Calculated properties

Task: estimate the rev-vdW-DF2 result for the band of the bend of OH bonded to Hf and Si (the lower in wavenumber of 2 such; one mode per cell) at the reacting site after the step (O)2HfCl2* + H2O → (O)2HfCl(OH)* + HCl (earlier: HfCl4 binds at O-H and loses Cl as HCl, then the grafted group loses Cl as HCl to another O-H) on amorphous SiO$_2$ with a surface OH density of 4.1 nm⁻² (1.5 nm² cell) (remark: not checked against measurements; one small patch, and a learned potential made the glass; the product may have lower forms; less sure, as it couples to atoms that were held).
Answer: IR intensity per cell with the field normal to the surface 10 km/mol

Q: What does PBEsol give for the band of the Ge-B stretch of BH2 bonded to Ge and Si (mixed with the bend of SiH bonded to B and two Si; skeletal bend at SiH bonded to B and two Si; the lower in wavenumber of 2 such; one mode per cell) at the reacting site after the step BH3(g) → BH2* + H* (at the two atoms of one dimer (bare Si and bare Ge)) on otherwise H-terminated Si(001)-2×1 (2.4 nm² cell) (remark: not checked against measurements; other bonds also changed, which the equation doesn't show; the product may have lower forms)?
A: The IR intensity per cell with the field normal to the surface is 0.2 km/mol.

Q: What does PBEsol give for the band of the wag of SiH2 bonded to two O (mixed with the antisymmetric Si-O stretch of O bonded to Ga and Si; one mode per cell) at the reacting site after the step O-H* + O-SiH2(NHtBu)* → (O)2SiH2* + tBuNH2 (earlier: SiH2(NHtBu)2 binds at O-H and loses NHtBu as tBuNH2) on amorphous InGaZnO$_4$ with a surface OH density of 6.9 nm⁻² (1.2 nm² cell) (remark: not checked against measurements; one small patch, and a learned potential made the glass; the product may have lower forms)?
A: The IR intensity per cell with the field normal to the surface is 0.0 km/mol.

Task: estimate the PBEsol result for the band of the N-H stretch of NH bonded to two Si (one mode per cell) at the reacting site after the step N-H* + HfCl4 → N-HfCl3* + HCl on β-Si$_3$N$_4$(0001) with 6.0 NH$_2$/nm² and 6.0 NH/nm² (1.5 nm² cell) (remark: not checked against measurements; the product may have lower forms).
Answer: IR intensity per cell with the field normal to the surface 3.1 km/mol